Q: What does DFT-r2SCAN give for NaRaScSi<sub>2</sub>O<sub>7</sub> [P2<sub>1</sub>/m]?
A: The energy separation between the two highest valence bands is 0.00 eV.

Task: estimate the r2SCAN+rVV10 result for Rb<sub>2</sub>TlInBr<sub>4</sub> [P2/m].
Answer: energy separation between the two highest valence bands 0.61 eV

Task: estimate the DFT-r2SCAN result for RaTc2O8 [C2/m].
Answer: energy separation between the two highest valence bands 0.01 eV

Q: What does DFT-r2SCAN give for TmAgHfS<sub>4</sub> [Imma]?
A: The energy separation between the two highest valence bands is 0.07 eV.

Task: estimate the DFT-r2SCAN result for orthorhombic Y<sub>2</sub>W<sub>3</sub>O<sub>12</sub>.
Answer: energy separation between the two highest valence bands 0.00 eV

Task: estimate the r2SCAN+rVV10 result for WSe<sub>2</sub> [P-6m2].
Answer: energy separation between the two highest valence bands 0.05 eV

Task: estimate the DFT-r2SCAN result for Sr<sub>5</sub>Mo<sub>2</sub>N<sub>7</sub> [P-1].
Answer: energy separation between the two highest valence bands 1.19 eV

Task: estimate the r2SCAN+U result for La<sub>2</sub>CoGaO<sub>6</sub> [R-3].
Answer: energy separation between the two highest valence bands 0.08 eV

Task: estimate the DFT-r2SCAN result for La<sub>4</sub>Bi<sub>2</sub>O<sub>9</sub> [P1].
Answer: energy separation between the two highest valence bands 0.22 eV

Q: What does r2SCAN+rVV10 give for Ba<sub>2</sub>HfZrSe<sub>6</sub> [Fm-3m]?
A: The energy separation between the two highest valence bands is 0.00 eV.

Q: What does r2SCAN+rVV10 give for CsAuI<sub>2</sub> [C2/m]?
A: The energy separation between the two highest valence bands is 0.10 eV.

Q: What does DFT-r2SCAN give for Ba<sub>2</sub>HfTiS<sub>6</sub> [Fm-3m]?
A: The energy separation between the two highest valence bands is 0.00 eV.

Q: What does r2SCAN+rVV10 give for NaLaTeS [R-3m]?
A: The energy separation between the two highest valence bands is 0.03 eV.

Q: What does r2SCAN+rVV10 give for C<sub>14</sub>H<sub>15</sub>BrN<sub>2</sub>O<sub>4</sub> [P2<sub>1</sub>]?
A: The energy separation between the two highest valence bands is 0.01 eV.

Q: What does DFT-r2SCAN give for CsMgAsO<sub>4</sub> [R-3]?
A: The energy separation between the two highest valence bands is 0.00 eV.

Task: estimate the r2SCAN+rVV10 result for HgBr [I4/mmm].
Answer: energy separation between the two highest valence bands 0.50 eV

Q: What does DFT-r2SCAN give for RbHP<sub>2</sub>O<sub>6</sub> [C2/c]?
A: The energy separation between the two highest valence bands is 0.01 eV.

Q: What does DFT-r2SCAN give for NaZnO [C2/m]?
A: The energy separation between the two highest valence bands is 1.44 eV.

Q: What does DFT-r2SCAN give for Fr2PdH6 [Fm-3m]?
A: The energy separation between the two highest valence bands is 0.00 eV.

Task: estimate the DFT-r2SCAN result for BaPdF<sub>4</sub> [Fddd].
Answer: energy separation between the two highest valence bands 0.00 eV

Q: What does DFT-r2SCAN give for LaYO<sub>2</sub>(CN<sub>2</sub>) [P3m1]?
A: The energy separation between the two highest valence bands is 0.00 eV.

Task: estimate the r2SCAN+rVV10 result for Rb<sub>3</sub>AcO<sub>3</sub> [Imma].
Answer: energy separation between the two highest valence bands 0.06 eV

Task: estimate the DFT-r2SCAN result for Lu2Ge2O7 [P41212].
Answer: energy separation between the two highest valence bands 0.00 eV

Task: estimate the DFT-r2SCAN result for CaIr<sub>2</sub>As<sub>2</sub> [P3<sub>2</sub>21].
Answer: energy separation between the two highest valence bands 0.19 eV